Simulation summary

Al4 Cu1 Ni1 [P3m1, no. 156] ((10-10) biaxial strain, ε = -2%) was studied in DFT-PBEsol (remark: doubtful), where its energy relative to the unstrained cell equals 7.248 meV/atom.

Within rev-vdW-DF2, F2 Pt1 S2 [C2/m, no. 12] is found to have a formation energy of -0.43 eV per atom.

Within DFT-r2SCAN, Ba1 P10 Si7 [P1, no. 1] ((001) biaxial strain, ε = +1.6%) (remark: doubtful) is found to have a hole mass (harmonic mean over directions) of 1.400 m_e.

Au4 Ca5 Mg1 [P4/mmm, no. 123] (uniaxial [001] strain of -2.4%) was studied in DFT-r2SCAN (remark: doubtful), where its density of states within about 0.2 eV of the Fermi level equals 0.646 states/eV per atom and its energy relative to the unstrained cell equals 1.941 meV/atom.

Ge6 Sn1 Te8 [R-3, no. 148] was studied in MS2 (remark: doubtful: it includes the strain energy of another functional's geometry), where its formation energy equals -0.02 eV per atom.

Within r2SCAN+rVV10, GeClBr [C2/m] is found to have a lattice constant a of 12.13 Å, a lattice constant b of 3.902 Å, a lattice constant c of 7.395 Å, a density of 3.623 g/cm³, a mean distance to the nearest neighbour of 2.465 Å and a β of the conventional cell of 100.2 °.

Within DFT-r2SCAN, Hg5 S2 Te4 Zn1 [P3m1, no. 156] (uniaxial [1-100] strain of +1%) is found to have a volume of 31.2 Å³ per atom.

Li1 N3 [R-3m, no. 166] (sheared by +2.25% between the [0001] and [1-100] axes) was studied in PET-OMAD-S (machine-learned potential), where its energy relative to the unstrained cell equals -0.275 meV/atom and its shear stress equals -0.435 GPa.